Formula & Case & Functional & Remark & Result \\
\hline
the reaction CH2C(O)CHC(CH2)O* → CH2C(O)CHC(CH)O* + H* on Pt(111) & - & rev-vdW-DF2 & this method missed its lab check & activation barrier from the adsorbed reactant 0.85 eV \\
reaction Al(C2H5)3* → Al(C2H5)2* + C2H5* on Al/Ni-terminated NiAl(110) precovered with 1.8 (Cp) per nm² & lateral cell area: 1.64 nm² & optB88-vdW//rev-vdW-DF2 & the same calculation in rev-vdW-DF2 missed its lab check on clean surfaces' barriers; only an estimate, as no saddle converged & activation barrier from the adsorbed reactant 0.16 eV; energy of the transition state relative to the gas-phase reactant -1.17 eV \\